First-principles data

N2BrCl [Pmma] | r²SCAN+D4 | quadrupole resonance frequency of ⁷⁹Br 474.27 MHz